Computed values

compound, space group, method, average volume per atom [Å^3/atom]
Ti3ZnAl3Si2, "P-62m, no. 189", PET-OMat-S (machine-learned potential), 15.3